First-principles data

LAK on r2SCAN geometries run on underdense amorphous InGaZnO4 of density 5.53 g/cm³, In atom (bonded to 5 O; 2.84 Å from the defect) at an O vacancy holding two H (charge +2; as one H on metal and a hydroxyl; the missing O was bonded to 3 In and 1 Ga; nearest metals Ga at 1.9 Å, In at 2.3 Å, In at 2.4 Å, In at 2.6 Å and In at 3.5 Å) (remark: such values missed their lab check, which had only other elements; a learned potential made the glass; includes a lasting rearrangement of the glass) finished: nuclear quadrupole interaction constant C_Q(¹¹⁵In) = 106 MHz
LAK on r2SCAN geometries run on amorphous In-Ga-Zn oxide (In:Ga:Zn = 2:1:1), In atom (bonded to 5 O and 1 H; to 5 O without the defect; 2.14 Å from the defect) at interstitial H (charge -1; as H on metal; nearest metals Ga at 1.6 Å, In at 2.1 Å, Ga at 2.9 Å, Ga at 3.3 Å and Ga at 3.7 Å) (remark: such values missed their lab check, which had only other elements; a learned potential made the glass; usually not the lowest form at this charge; includes a lasting rearrangement of the glass) finished: nuclear quadrupole interaction constant C_Q(¹¹⁵In) = -185 MHz
HSE06 on r2SCAN geometries run on amorphous InGaZnO_x (In/Ga/Zn molar ratio 4/2/3), In atom (bonded to 5 O; 2.25 Å from the defect) at an O vacancy holding one H (charge +1; as H on metal; the missing O was bonded to 3 In; nearest metals In at 2.0 Å, In at 2.2 Å, In at 2.2 Å, Ga at 3.0 Å and Zn at 3.1 Å) (remark: such values missed their lab check, which had only other elements; a learned potential made the glass) finished: nuclear quadrupole interaction constant C_Q(¹¹⁵In) = 229 MHz
HSE06 on r2SCAN geometries run on In2O3 in the amorphous phase, In atom (bonded to 6 O; 3.90 Å from the defect) at interstitial H (charge -1; as a hydroxyl; nearest metals In at 2.6 Å, In at 2.7 Å, In at 3.0 Å, In at 3.1 Å and In at 3.2 Å) (remark: such values missed their lab check, which had only other elements; a learned potential made the glass; it may ionize in a larger cell; metals trap two of the electrons, and in HSE06 such forms are almost never as stable as charge +1; includes a lasting rearrangement of the glass) finished: nuclear quadrupole interaction constant C_Q(¹¹⁵In) = 140 MHz
r2SCAN with semicore states run on indium gallium oxide (amorphous, 3 In per 1 Ga), In atom (bonded to 6 O at 2.06 to 2.34 Å), defect-free, quenched sample 4 (remark: such values missed their lab check, which had only other elements; a learned potential made the glass) finished: nuclear quadrupole interaction constant C_Q(¹¹⁵In) = -153 MHz
HSE06 on r2SCAN geometries run on amorphous InGaZnO_x (In/Ga/Zn molar ratio 3/1/2), In atom (bonded to 6 O at 2.15 to 2.30 Å), defect-free, quenched sample 3 (remark: such values missed their lab check, which had only other elements; a learned potential made the glass) finished: nuclear quadrupole interaction constant C_Q(¹¹⁵In) = 158 MHz
HSE06 on r2SCAN geometries run on amorphous In-Zn oxide (In:Zn = 5:1), In atom (bonded to 6 O; 3.54 Å from the defect) at an O vacancy (charge +2; the missing O was bonded to 4 In; nearest metals In at 2.1 Å, In at 2.2 Å, In at 2.3 Å, In at 2.3 Å and In at 3.4 Å) (remark: such values missed their lab check, which had only other elements; a learned potential made the glass; includes a lasting rearrangement of the glass) finished: nuclear quadrupole interaction constant C_Q(¹¹⁵In) = 177 MHz
HSE06 on r2SCAN geometries run on indium zinc oxide (amorphous, 1 In per 1 Zn), In atom (bonded to 6 O; 3.94 Å from the defect) at an O vacancy (charge 0; the missing O was bonded to 3 In and 1 Zn; nearest metals Zn at 1.9 Å, In at 2.1 Å, In at 2.2 Å, In at 2.7 Å and Zn at 3.3 Å) (remark: such values missed their lab check, which had only other elements; a learned potential made the glass; the structure isn't a minimum in HSE06; it may ionize in a larger cell) finished: nuclear quadrupole interaction constant C_Q(¹¹⁵In) = -184 MHz
LAK on r2SCAN geometries run on amorphous InGaZnO_x (In/Ga/Zn molar ratio 1/3/2), In atom (bonded to 6 O; 3.04 Å from the defect) at interstitial H (charge -1; as H on metal; nearest metals Zn at 1.6 Å, Ga at 2.2 Å, Zn at 2.7 Å, Ga at 2.9 Å and In at 3.0 Å) (remark: such values missed their lab check, which had only other elements; a learned potential made the glass; usually not the lowest form at this charge) finished: nuclear quadrupole interaction constant C_Q(¹¹⁵In) = 185 MHz
LAK on r2SCAN geometries run on amorphous In-Ga-Zn oxide (In:Ga:Zn = 3:1:1), In atom (bonded to 5 O at 2.09 to 2.30 Å), defect-free, quenched sample 4 (remark: such values missed their lab check, which had only other elements; a learned potential made the glass) finished: nuclear quadrupole interaction constant C_Q(¹¹⁵In) = -159 MHz
DFT (r2SCAN) run on amorphous InGaZnO_x (In/Ga/Zn molar ratio 2/2/1), In atom (bonded to 6 O; 2.64 Å from the defect) at interstitial H (charge +1; as a hydroxyl; nearest metals Zn at 2.3 Å, In at 2.5 Å, Zn at 2.6 Å, In at 2.6 Å and In at 2.8 Å) (remark: such values missed their lab check, which had only other elements; a learned potential made the glass) finished: nuclear quadrupole interaction constant C_Q(¹¹⁵In) = 148 MHz, asymmetry η_Q of the quadrupole coupling tensor = 0.30
LAK on r2SCAN geometries run on amorphous InGaZnO_x (In/Ga/Zn molar ratio 2/1/2), In atom (bonded to 6 O; 3.78 Å from the defect) at an O vacancy holding one H (charge +1; as H on metal; the missing O was bonded to 1 In, 1 Ga and 1 Zn; nearest metals Ga at 1.6 Å, Zn at 2.0 Å, In at 2.4 Å, Zn at 3.5 Å and Zn at 3.7 Å) (remark: such values missed their lab check, which had only other elements; a learned potential made the glass) finished: nuclear quadrupole interaction constant C_Q(¹¹⁵In) = 151 MHz
LAK on r2SCAN geometries run on amorphous In-Ga-Zn oxide (In:Ga:Zn = 5:1:3), In atom (bonded to 6 O; 3.95 Å from the defect) at an O vacancy holding one H (charge -1; as H on metal; the missing O was bonded to 2 In, 1 Ga and 1 Zn; nearest metals In at 1.8 Å, In at 1.9 Å, In at 2.7 Å, In at 3.3 Å and Ga at 3.6 Å) (remark: such values missed their lab check, which had only other elements; a learned potential made the glass; it may ionize in a larger cell; metals trap two of the electrons, and in HSE06 such forms are almost never as stable as charge +1) finished: nuclear quadrupole interaction constant C_Q(¹¹⁵In) = -232 MHz
HSE06 on r2SCAN geometries run on amorphous InGaZnO_x (In/Ga/Zn molar ratio 1/4/1), In atom (bonded to 4 O; to 5 O without the defect; 3.93 Å from the defect) at an O vacancy holding one H (charge -1; as H on metal; the missing O was bonded to 1 In and 2 Ga; nearest metals Ga at 1.7 Å, In at 1.8 Å, Ga at 2.3 Å, Ga at 3.2 Å and Ga at 3.3 Å) (remark: such values missed their lab check, which had only other elements; a learned potential made the glass; metals trap two of the electrons, and in HSE06 such forms are almost never as stable as charge +1) finished: nuclear quadrupole interaction constant C_Q(¹¹⁵In) = 335 MHz
DFT (r2SCAN) run on amorphous In-Ga-Zn oxide (In:Ga:Zn = 4:1:1), In atom (bonded to 6 O; to 5 O without the defect; 3.06 Å from the defect) at interstitial H (charge -1; as a hydroxyl; nearest metals In at 2.4 Å, Zn at 2.6 Å, In at 2.8 Å, In at 2.8 Å and In at 3.1 Å) (remark: such values missed their lab check, which had only other elements; a learned potential made the glass; metals trap two of the electrons, and in HSE06 such forms are almost never as stable as charge +1; includes a lasting rearrangement of the glass) finished: nuclear quadrupole interaction constant C_Q(¹¹⁵In) = 195 MHz, asymmetry η_Q of the quadrupole coupling tensor = 0.32
LAK on r2SCAN geometries run on amorphous In-Ga-Zn oxide (In:Ga:Zn = 10:1:1), In atom (bonded to 6 O; 3.80 Å from the defect) at interstitial H (charge -1; as H on metal; nearest metals In at 1.8 Å, In at 1.9 Å, Ga at 3.1 Å, Ga at 3.3 Å and In at 3.3 Å) (remark: such values missed their lab check, which had only other elements; a learned potential made the glass; usually not the lowest form at this charge; includes a lasting rearrangement of the glass) finished: nuclear quadrupole interaction constant C_Q(¹¹⁵In) = 358 MHz